crystal & space group & system & method & remark & result \\
\hline
clean Cu(111) & - & reaction Hf(NMe2)4 → Hf(NMe2)3* + NMe2* (Hf(NMe2)4 = tetrakis(dimethylamido)hafnium) at a full inhibitor layer of methanesulfonic acid (bound by MeSO3H → CH3SO3* + ½ H2; 5.4 per nm²), surface cell area 1.48 nm², p = 10 Pa & transition-state theory on r²SCAN+rVV10 & not checked against measurements; a by-product's leaving isn't counted; a lower path may exist; other bonds change too; the inhibitors move aside, over an unknown barrier; the product can fall back, so it assumes a further step that takes 1 s; the reference layer relaxed to a lower form; with estimated vibrations & log10(r$_{net}$ / s⁻¹) per site at 150 °C, competing reactions neglected -18.5; log10(r$_{net}$ / s⁻¹) per site at 250 °C, competing reactions neglected -18.5; log10(r$_{net}$ / s⁻¹) per site at 350 °C, competing reactions neglected -18.5 \\
the reaction SiH4* → SiH3* + H* on Mo(110) precovered with 5.3 Cl per nm² & - & 1.12 nm² cell & rev-vdW-DF2 & this method missed its lab check on clean surfaces' barriers; the layer rearranges into a higher form than its reference, and a lower one may exist; the clean surface's value is doubtful & coverage-induced shift of the transition-state energy from its clean-surface value, both relative to the gas phase 0.84 eV \\
cleavage of the RuH$_{2}$(CO)–CO bond in gas-phase RuH$_{2}$(CO)$_{2}$ & - & - & r²SCAN-D4//ωB97X-D3(BJ) & not checked against measurements & bond strength (BDE, 0 K) 1.91 eV \\
hydroxylated monoclinic HfO2(-111), with 2.3 terminal OH and 2.3 bridging OH per nm² & - & Cl atom (bonded to Si, and to Hf of the surface; one of 3 alike) of intact adsorbed Si2Cl6, coverage 0.76 per nm² & PBEsol ΔSCF on r²SCAN+rVV10 geometries & its lab check passed, but had no case like this; partly dissociated, with a bond stretched by over 18%; at best metastable, as a reacted form is lower & Cl 2p3/2 BE (vs. E$_{vac}$ of the adsorbate-free surface, one-point calibration to experiment) 203.59 eV \\
amorphous oxide with a metal composition of In:Ga:Zn = 1:1:4 & - & In atom (bonded to 5 O; 3.93 Å from the defect) at interstitial H (charge -1; as H on metal; nearest metals Ga at 1.5 Å, Ga at 2.3 Å, Zn at 2.5 Å, Zn at 3.0 Å and Ga at 3.1 Å) & LAK on r²SCAN geometries & such values missed their lab check, which had only other elements; a learned potential made the glass; usually not the lowest form at this charge & C_Q (e²qQ/h) of ¹¹⁵In 61 MHz \\
elementary step AlCl* → Al* + Cl* on the Al-terminated (110) surface of Al$_{3}$Ti & - & - & r²SCAN+rVV10//rev-vdW-DF2 & this method puts whole depositions too far uphill & reaction energy relative to isolated adsorbed species, without coadsorbate interactions 0.35 eV \\
tetragonal molybdenum disilicide & I4/mmm & F substituting for Si at the (110) stacking fault, fault vector 1/4[1$\bar{1}$1] & DFT-r2SCAN & not checked against measurements; a lower structure may be missing & segregation energy at the site closest to the fault plane (negative = bound) 0.065 eV; segregation energy at the lowest-energy site near the fault (negative = bound) -0.027 eV \\
orthorhombic Al$_{3}$Ni & Pnma & (110) surface orientation, [001] transport direction, no grain boundaries, purely diffuse surface scattering & r²SCAN + a Boltzmann size-effect model & not checked against measurements; its bulk resistivity comes from a calculation that missed its lab check & square-wire resistivity at 295 K and 5 nm linewidth 40.9 μΩ·cm; square-wire resistivity at 295 K and 10 nm linewidth 28.5 μΩ·cm; square-wire resistivity at 295 K and 20 nm linewidth 21.8 μΩ·cm \\